First-principles data

Calculations on a surface Ti atom (bonded to 2 H and 8 Si, and to C of the adsorbate; level with the adsorbate-free surface's top heavy atom) beside intact adsorbed Pt(MeCp)Me3 on TiSi2(001) (Strukturbericht C54, clean surface) (adsorbed at an areal density of 0.64/nm²) with r2SCAN+rVV10 (remark: the thin slab distorts; the surface is metastable, as it has a lower form; partly dissociated, with a bond stretched by over 18%; at best metastable, as a reacted form is lower) yield a distance from Ti to its nearest bonded H neighbour of 2.11 angstrom, a largest bond length d(Ti–H) of 2.13 angstrom, a distance from Ti to its nearest bonded Si neighbour of 2.54 angstrom, a largest bond length d(Ti–Si) of 2.95 angstrom and a titanium–carbon bond distance to the adsorbate of 2.23 angstrom.